DFT results

Sc2AlInSe6 in Cm was studied in HSE06+D3 (remark: doubtful: the cell and its end members may not have kept one structure), where its excess enthalpy over a mechanical mixture of Cmc21 ScInSe3 and Cmc21 ScAlSe3 equals 5.952 meV per atom.